oxidation of the Si-Si bond of cluster-model silicon, SiH3-SiH3, by the HO2⁻ ion in water, stepwise oxidative pathway, 1 M etchant, 4 added explicit waters | PBE0-D3(BJ)/SMD//B3LYP-D4 (remark: this method missed its lab check; the change with temperature is unreliable) | log10 of the Eyring rate per bond in s⁻¹ (80 °C, 1 mol/L of etchant): 4.1
alpha-alumina (R-3c), Pt_i defect, charge -1, spin 1/2, about C1 symmetry, nucleus: Pt with 3 O at 2.15 to 2.24 Å and 4 Al at 2.29 to 2.31 Å, part of the defect and with the most spin | DD-PBE0 on HSE06 geometries (remark: transition-metal guests' couplings missed their lab check; this charge is never the stable one) | isotropic ¹⁹⁵Pt hyperfine coupling a: 19111 MHz | axial ¹⁹⁵Pt hyperfine coupling b (A∥ = a + 2b): 101 MHz